DFT results

Q: What does DFT (r2SCAN) give for an additional C atom in a-WN (in one cell, at the highest saddle of the easiest endless path, with nearby atoms W 1.92, N 1.94, W 1.98, W 2.14 Å away, without zero-point energy) (remark: not checked against measurements; a cell of the glass isn't fully settled; the settled glass's own saddles weren't calculated, which makes the barrier unsure; for H in metallic glasses such barriers are mostly above the measured ones; a learned potential made the glass)?
A: The activation energy of permeation per atom, from diamond is 3.32 eV.

Q: What does RPBE on rescaled r2SCAN geometries give for an additional He atom in a-WN (in one cell, at the highest saddle of the easiest endless path, with nearby atoms W 1.90, W 2.03, N 2.11, N 2.17 Å away, without zero-point energy) (remark: not checked against measurements; for H in metallic glasses such barriers are mostly above the measured ones; a learned potential made the glass)?
A: The permeation barrier per He atom with respect to He gas is 4.34 eV and the activation energy for diffusion is 3.32 eV.